Simulation summary

In₅Ga₃Te₄Se₄ (space group #8) / optB88-vdW / computed widest gap near the Fermi level: 0.307 eV / computed gap between filled and empty levels: 0.307 eV
LuSb₂O₄Cl (space group #123) / HSE06 / computed widest gap near the Fermi level: 1.804 eV / computed gap between filled and empty levels: 1.804 eV
SnSb2Te4 (space group R-3m), Nb substituting for Sb, 1 in 8 / LDA / computed widest gap near the Fermi level: 0.211 eV / computed gap between filled and empty levels: 0.000 eV
MnV₂ZrO₆ (manganese vanadium zirconium oxide) (space group #146), Mn_Zr (q = 0) center, 40-site supercell / GW (G₀W₀@r²SCAN) (remark: doubtful) / computed widest gap near the Fermi level: 0.876 eV / computed gap between filled and empty levels: 0.876 eV